We ran r2SCAN+DMFT at 600 K with no U on the anions, paramagnetic, at long wavelengths on NbV3O6 (R3) (double counting: following, bands: r2scan, kelvin: 600, wavelength: 633) and found that its long-wave refractive index by DMFT is 2.82.